Within r²SCAN, CrAsS in Pca21 is found to have a V/N of 17.5 Å3/atom.

Within an optimally tuned hybrid (PBE-based, with a spin-orbit correction), double perovskite La$_{2}$MgSnO$_{6}$ is found to have a calculated lowest direct band gap minus fundamental band gap from the optimally tuned hybrid of 0.21 eV.